Simulation summary

tetragonal TiCoCu2Al8 in No. 89 / SevenNet-0 (machine-learned potential) / lowest q = 0 optical phonon frequency ν_opt (minus sign if imaginary) 46.07 1/cm
monoclinic ordered Sn0.25Ge0.75Se0.75Te0.25 in No. 6 / HSE06@PBE / calculated Eg (direct) 1.060 eV
bcc Fe / DFT (PBEsol) (remark: doubtful) / theoretical density 8.430 g/cm^3 [experiment: density 7870 kg/m³ (at STP)]
Au2AgInSn4 in Pmn21, at 0.5 GPa / CHGNet 0.3.0 (machine-learned potential) / mean atomic volume 25 Å^3/atom
trigonal ordered Sn0.25Si1.25Ge0.5C in No. 156 / vdW-DF-cx / electronic density of states near the Fermi level (within about 0.4 eV) 0.160 states/eV per atom
Hf3Zr2N5 in R-3m / DFT (LDA) / electronic density of states near the Fermi level (within about 0.2 eV) 0.322 states/eV per atom
orthorhombic Na2KS3 in No. 38 / HSE06@PBE / calculated Eg (direct) 2.731 eV
trigonal Al2AsBi in No. 156 / DFT (r2SCAN) / mean atomic volume 27 Å^3/atom